First-principles data

h-boron nitride, Li atom occupying a B lattice site
functional: DD-RSH-CAM
PL band width W(300 K) for electron capture by the 0 state: 0.71 eV

bare W(110) slab, reaction Hf(NO3)4 → HfN4O12* (with its ring open) at a full inhibitor layer of aniline (bound by aniline → C6H6N* + ½ H2; 2.0 per nm²), less one molecule per cell,, simulation cell cross-section 1.48 nm²
functional: optB88-vdW//r2SCAN+rVV10
remark: not checked against measurements; other bonds change too
reaction energy from the separated reactants to the adsorbed products: -18.13 eV

Ru monomer on Co(10-10)
functional: transition-state theory on RPBE
remark: the same calculation in r2SCAN+rVV10 missed its lab check on barriers; only a scale, as the barrier is under 3 kT
k_hop per path along the easiest direction (T = 100 °C): 2.1e+11 s⁻¹
k_hop per path along the easiest direction (T = 250 °C): 4.3e+11 s⁻¹
k_hop per path along the easiest direction (T = 400 °C): 6.5e+11 s⁻¹

aqueous cleavage of the Si-O bond of Si(CH2NH2)(OH)2-OSiH3 (a cluster model of a low-k film or a silane's monolayer) by acid hydrolysis with H3O⁺, associative attack at 1 molar etchant, with 3 more water molecules included explicitly
functional: r2SCAN-D4/SMD//B3LYP-D4
remark: this method missed its lab check; the change with temperature is unreliable
log10 of the pseudo-first-order Eyring rate constant per bond in s⁻¹ at 80 °C and 1 mol/L etchant: 3.1
log10 of the pseudo-first-order Eyring rate constant per bond in s⁻¹ at 160 °C and 1 mol/L etchant: 4.7

gas-phase reaction Al(CH3CH2CH2CH2)(CH3)2 → Al(C2H4)(CH3)2 + C2H5
functional: ωB97M(2)//PBE0-D3(BJ)
remark: not checked against measurements
molar reaction enthalpy at 298 K: 322.4 kJ mol⁻¹

N atom adsorbed on Rh(111) at a NH precoverage of 6.0 nm⁻², cell cross-section 1.01 nm^2
functional: optB88-vdW//rev-vdW-DF2
remark: the same calculation in rev-vdW-DF2 missed its lab check on clean surfaces; the layer rearranges into a higher form than its reference, and a lower one may exist
reaction energy of formation from gaseous NH3 and gaseous H2: 0.93 eV
coverage-induced change in adsorption energy from the clean surface (positive if weaker): 0.57 eV

α-alumina [R-3c], H atom occupying an O lattice site
functional: DD-RSH-CAM
remark: the carriers may be the host's own; a charge may not be stable; this method missed its lab check on levels
FWHM at 300 K of the luminescence from hole capture by a centre of charge 0: 1.16 eV

amorphous Ga-Zn oxide (Ga:Zn = 5:1), O atom (neighbours Ga at 1.90 Å (which has 6 O), Ga at 1.93 Å (5 O), Ga at 2.10 Å (6 O), Zn at 2.13 Å (4 O); 2.58 Å from the defect) at interstitial H (charge 0; as H on metal; nearest metals Zn at 1.8 Å, Zn at 2.3 Å, Ga at 2.5 Å, Ga at 2.9 Å and Ga at 3.1 Å)
functional: HSE06 on r2SCAN geometries
remark: a learned potential made the glass; this form is never the stable one in HSE06
s contribution to the local spin moment in the PAW sphere: 0.002 electrons
n_p↑ − n_p↓ within the atomic PAW sphere: 0.054 electrons

L12 Zr3Al, monocrystalline, zero surface specularity, mean over crystallographic orientations
functional: RPBE + a Boltzmann size-effect model
remark: not checked against measurements; its bulk resistivity comes from a calculation that missed its lab check
electrical resistivity as a 5 nm thin film at 295 K: 49.1 μΩ cm
electrical resistivity as a 10 nm thin film at 295 K: 41.6 μΩ cm
electrical resistivity as a 20 nm thin film at 295 K: 37.9 μΩ cm
electrical resistivity as a 50 nm thin film at 295 K: 35.9 μΩ cm

amorphous indium zinc oxide with an atomic In:Zn ratio of 1:5, Zn atom (bonded to 4 O; 3.07 Å from the defect) at an O vacancy (charge +2; the missing O was bonded to 4 Zn; nearest metals Zn at 1.9 Å, Zn at 2.3 Å, Zn at 2.3 Å, Zn at 2.6 Å and Zn at 3.1 Å)
functional: r2SCAN
remark: not checked against measurements; a learned potential made the glass; without the cell's charged background, about 0.2 eV higher per unit of positive charge; with the core hole its sign may differ
initial-state Zn 1s binding energy relative to the average for zinc in the defect-free film: -0.08 eV
initial-state chemical shift of the Zn 1s XPS binding energy from the same atom's defect-free value: 0.35 eV

gaseous GeH3I, name: iodogermane
functional: ωB97M-V//ωB97X-D3(BJ)
vertical ionization energy: 9.50 eV

H_i in a-In-Ga-Zn-O (In:Ga:Zn = 3:1:2), charge: -1, H–Zn bonds: 1.65 Å and 1.72 Å, nearest O to H: 2.67 Å
functional: r2SCAN
remark: a learned potential made the glass; this method's wavenumbers just missed their lab check
highest harmonic vibrational frequency of H: 1585 cm^-1
H Bader charge: -0.43 e

initially bare RuAl(110), after adsorbing 12.0 Cl per nm², removal of one surface atom as Ru(g), 1.00 nm² cell
functional: rev-vdW-DF2//r2SCAN+rVV10
remark: not checked against measurements; a rebuilt layer, which a real surface needn't reach; an upper bound; r2SCAN+rVV10's magnetism here may be an artefact
energy required for removal at the least strongly held site found, any ligands being taken from the surface: 6.67 eV

ZrIn2 [I41/amd], r2SCAN structure
functional: HSE06
ρ₀λ product along a (constant mean free path approximation): 22.1 ×10⁻¹⁶ Ω m²
(ρ₀λ)_c, constant mean free path: 34.1 ×10⁻¹⁶ Ω m²
resistivity × mean free path (constant MFP, based on direction-averaged conductivity): 25.0 ×10⁻¹⁶ Ω m²

zincblende AlN with 25% B cation substitution, zero external stress, random alloy modelled by one Al36B12N48 SQS
functional: r2SCAN+rVV10
remark: not checked against measurements
ΔE relative to wurtzite: 17.9 meV per formula unit

first transition state in the aqueous cleavage of the Si-N bond of Si(NHSiH3)(OSiH3)(OH)-NHSiH3 (a cluster model of silicon oxynitride) by H3PO4, 3 further explicit waters, etchant at 1 mol/L, associative path; at this point: Si-O forms
functional: B3LYP-D4/C-PCM
distance between the central Si and the leaving N: 1.840 angstrom
imaginary frequency magnitude: 45 cm^-1
interatomic distance r(Si-O) for the developing bond: 2.462 angstrom
bond angle between the attacking and departing groups: 73 deg

C in place of one Al atom in the top plane of the Al-terminated Al3Ti(110) surface, C relaxes off the site
functional: rev-vdW-DF2
remark: this method missed its lab check on pure metals
energy cost of replacing one aluminum atom by carbon, relative to gaseous CH4 less 2 H2 and to solid aluminum: 2.96 eV
impurity segregation energy, E(this site) − E(same site type 5.4 Å deep): -0.41 eV

gaseous ReCp(C2H4)(CO)2
functional: ωB97M-V//PBE0-D3(BJ)
spin multiplicity 2S+1 of the electronic ground state: 1

reorganized amorphous SiO2 surface with free OH sites after HF adsorption to a coverage of 5.5 nm⁻², removal of one surface atom as H2O(g), 1.45 nm^2 surface supercell
functional: r2SCAN+rVV10
remark: not checked against measurements; a rebuilt layer, which a real surface needn't reach; an upper bound; one patch of a glass that a learned potential made
energy required for removal at the least strongly held site found, any ligands being taken from the surface: 0.46 eV

InGaZnO4 (amorphous, quench rate = 3 K/ps), O atom (bonded to 2 In and 2 Ga at 1.85 to 2.52 Å), melt-quench model no. 4, without defects
functional: r2SCAN with semicore states
remark: such values missed their lab check; a learned potential made the glass; the sign means little, as η is near 1
¹⁷O quadrupole coupling C_Q (eQV_zz/h): -2.10 MHz

initially bare Mo(110), after adsorbing 3.6 H per nm², 0.84 nm² cell
functional: r2SCAN+rVV10
Q_Bader (mean, before modification) of surface Mo that ends up bonded to 1 added H: -0.07 e
average Bader charge on surface Mo atoms with 1 added H, after surface modification: 0.09 e
initial mean bond distance to back-bonded Mo neighbours, intact bonds, for surface Mo that takes up 1 added H: 2.695 angstrom
mean bond distance from surface Mo carrying 1 added H to its back-bonded Mo neighbors, intact bonds, after modification: 2.704 angstrom

free-standing cubic (P-43m) HfO2(111) slab with 5 cation layers, at -1.5% biaxial strain, bare, held to its symmetry
functional: r2SCAN+rVV10
remark: not checked against measurements
parent-crystal energy at the film's strain, referenced to the bulk monoclinic P21/c phase at zero strain: 164.4 meV per cation

decomposition PtF3* → PtF2* + F* over Si-terminated PtSi(011), indexed with b < a < c
functional: harmonic transition-state theory on rev-vdW-DF2
remark: this method missed its lab check on barriers
base-10 logarithm of the forward reaction rate constant in s⁻¹ at 200 °C: 12.7
base-10 logarithm of the forward reaction rate constant in s⁻¹ at 300 °C: 12.7
base-10 logarithm of the forward reaction rate constant in s⁻¹ at 400 °C: 12.7
base-10 logarithm of the per-site reverse rate constant in s⁻¹ at 300 °C and unit coverages: 2.1

SiHOC(CH3)(CHC(CH3)(O))(ads) → SiOC(CH3)(CHC(CH3)(O))(ads) + H(ads) on Ni(111)
functional: harmonic transition-state theory on rev-vdW-DF2
remark: this method missed its lab check on barriers
base-10 logarithm of the forward reaction rate constant in s⁻¹ at 200 °C: 8.9
base-10 logarithm of the forward reaction rate constant in s⁻¹ at 300 °C: 9.7
base-10 logarithm of the forward reaction rate constant in s⁻¹ at 400 °C: 10.2
base-10 logarithm of the per-site reverse rate constant in s⁻¹ at 300 °C and unit coverages: 8.5